r2SCAN+rVV10 gives the etch step ClF3(g) → ClF2 (on 1 Al and 1 O) + F (on 1 Al) (ClF3 breaking its Cl-F bond) on adsorbate-free amorphous Al$_2$O$_3$ (in-plane cell area of 1.11 nm²) (remark: not checked against measurements; no saddle was found; one patch of a glass that a learned potential made; the barrier from the intact adsorbed state is unknown) an activation energy barrier with the start of the path taken as zero of 0.00 eV.
r2SCAN on r2SCAN+rVV10 geometries predicts that a C atom (in C12H30N3Ti; bonded to 3 H and C; one of 6 alike) of the adsorbed product of the step O-H* + Ti(NEt2)4 → O-Ti(NEt2)3* + HNEt2 on hydroxylated (001) surface of anatase TiO$_2$ with 4.7 terminal OH groups per nm² (coverage 0.78 × 10¹⁴ cm⁻²) (remark: the real surface's full reconstruction is left out; the product may have lower forms) has a ground-state q$_{Bader}$(C) of 0.03 e, a Q$_{Bader}$ of C (final state, incl. core-hole charge) of -1.09 e, an adsorbate Bader electron gain in the core-hole state (overstates charge transfer) of 0.08 and a range of initial-state C 1s core-level shifts among like atoms (max − min) of 0.20 eV.
r2SCAN gives C diffusion along the Σ27 (115)[1-10] symmetric tilt grain boundary in fcc Cu (remark: this method missed its lab check) a segregation energy, E$_{seg}$, with respect to the most stable bulk site in Cu (negative for attraction) of -0.55 eV.
DD-PBE0 on HSE06 geometries predicts that the (Ge$_{\mathrm{Zr}}$–C$_{\mathrm{O}}$) defect complex in monoclinic ZrO$_2$ (charge -1, spin 1/2, on the O site with 4 Zr at a mean 2.21 Å, about C1 symmetry, nucleus: Zr with 6 O at 2.07 to 2.29 Å and 1 C at 2.50 Å, 2.5 Å from the atom with the most spin) (remark: this charge is never the stable one) has a quadrupole interaction constant eQV_zz/h for zirconium-91 of -27.1 MHz and a spin-up minus spin-down electron count in the atom's Voronoi cell of 0.012 electrons.